{"compound": "Mg3Ta4ReAu4", "space_group": "#123", "system": "spin-orbit: if heavy", "method": "the Boltzmann equation for a metal (on r2SCAN's electron-phonon coupling, with PBEsol's spin-orbit correction)", "r2SCAN electron-phonon resistivity at 300 K, SOC-corrected where applicable [μΩ·cm]": 40.54, "electron-phonon resistivity at 300 K along the direction of highest conductivity [μΩ·cm]": 29.87, "ρ_max/ρ_min over crystal directions": 4.75, "electron mean free path λ at 300 K (r2SCAN, with any SOC correction) [nm]": 4.6, "τ_Drude (300 K, r2SCAN, SOC-corrected where applicable) [fs]": 5.9, "line resistivity at 8 nm linewidth and 300 K (square cross-section, r2SCAN with any spin-orbit coupling correction) [μΩ·cm]": 40.1}
{"compound": "Sc2SiSe", "space_group": "#63", "system": "spin-orbit: if heavy", "method": "phonons alone in r2SCAN, at 300 K", "r2SCAN electron-phonon resistivity at 300 K, SOC-corrected where applicable [μΩ·cm]": 33.34, "electron mean free path λ at 300 K (r2SCAN, with any SOC correction) [nm]": 6.9}
{"compound": "YTi3B8", "space_group": "#191", "system": "spin-orbit: if heavy", "method": "phonons alone in r2SCAN, at 300 K", "r2SCAN electron-phonon resistivity at 300 K, SOC-corrected where applicable [μΩ·cm]": 8.95, "electron mean free path λ at 300 K (r2SCAN, with any SOC correction) [nm]": 22.2}
{"compound": "V2Al2C", "space_group": "#166", "system": "spin-orbit: if heavy", "method": "phonons alone in r2SCAN, at 300 K", "r2SCAN electron-phonon resistivity at 300 K, SOC-corrected where applicable [μΩ·cm]": 23.85, "electron mean free path λ at 300 K (r2SCAN, with any SOC correction) [nm]": 8.2}
{"compound": "Sc2B2Se", "space_group": "#187", "system": "spin-orbit: if heavy", "method": "phonons alone in r2SCAN, at 300 K", "r2SCAN electron-phonon resistivity at 300 K, SOC-corrected where applicable [μΩ·cm]": 19.34, "electron mean free path λ at 300 K (r2SCAN, with any SOC correction) [nm]": 8.0}
{"compound": "Cu6AsSe", "space_group": "#99", "system": "spin-orbit: if heavy", "method": "phonons alone in r2SCAN, at 300 K", "r2SCAN electron-phonon resistivity at 300 K, SOC-corrected where applicable [μΩ·cm]": 27.25, "electron mean free path λ at 300 K (r2SCAN, with any SOC correction) [nm]": 5.1}
{"compound": "Ca4Pd3Ag", "space_group": "#229", "system": "spin-orbit: if heavy", "method": "phonons alone in r2SCAN, at 300 K", "r2SCAN electron-phonon resistivity at 300 K, SOC-corrected where applicable [μΩ·cm]": 8.51, "electron mean free path λ at 300 K (r2SCAN, with any SOC correction) [nm]": 23.0}
{"compound": "TaSiAs", "space_group": "#129", "system": "spin-orbit: if heavy", "method": "the Boltzmann equation for a metal (on r2SCAN's electron-phonon coupling, with PBEsol's spin-orbit correction)", "r2SCAN electron-phonon resistivity at 300 K, SOC-corrected where applicable [μΩ·cm]": 61.28, "minimum over directions of the phonon-limited resistivity ρ at 300 K (r2SCAN, with SOC correction if any) [μΩ·cm]": 58.86, "ρ_max/ρ_min over directions (r2SCAN, SOC-corrected where applicable)": 1.13, "electron mean free path λ at 300 K (r2SCAN, with any SOC correction) [nm]": 7.3, "Drude scattering time τ at 300 K [fs]": 16.1, "line resistivity at 8 nm linewidth and 300 K (square cross-section, r2SCAN with any spin-orbit coupling correction) [μΩ·cm]": 109.1}
{"compound": "Sc3Zr2N5", "space_group": "#12", "system": "spin-orbit: if heavy", "method": "phonons alone in r2SCAN, at 300 K", "r2SCAN electron-phonon resistivity at 300 K, SOC-corrected where applicable [μΩ·cm]": 12.31, "electron mean free path λ at 300 K (r2SCAN, with any SOC correction) [nm]": 10.7}
{"compound": "ThB2C", "space_group": "Pmma", "system": "spin-orbit: if heavy", "method": "the Boltzmann equation for a metal (on r2SCAN's electron-phonon coupling, with PBEsol's spin-orbit correction)", "r2SCAN electron-phonon resistivity at 300 K, SOC-corrected where applicable [μΩ·cm]": 17.20, "minimum over directions of the phonon-limited resistivity ρ at 300 K (r2SCAN, with SOC correction if any) [μΩ·cm]": 13.28, "ρ_max/ρ_min over directions (r2SCAN, SOC-corrected where applicable)": 1.65, "electron mean free path λ at 300 K (r2SCAN, with any SOC correction) [nm]": 14.5, "Drude scattering time τ at 300 K [fs]": 20.6, "line resistivity at 8 nm linewidth and 300 K (square cross-section, r2SCAN with any spin-orbit coupling correction) [μΩ·cm]": 28.0}
{"compound": "Ca2Sc2N3", "space_group": "#166", "system": "spin-orbit: if heavy", "method": "phonons alone in r2SCAN, at 300 K", "r2SCAN electron-phonon resistivity at 300 K, SOC-corrected where applicable [μΩ·cm]": 6.11, "electron mean free path λ at 300 K (r2SCAN, with any SOC correction) [nm]": 90.8}
{"compound": "La3PdGa3Si2", "space_group": "P-62m", "system": "spin-orbit: if heavy", "method": "phonons alone in r2SCAN, at 300 K", "r2SCAN electron-phonon resistivity at 300 K, SOC-corrected where applicable [μΩ·cm]": 139.76, "electron mean free path λ at 300 K (r2SCAN, with any SOC correction) [nm]": 2.9}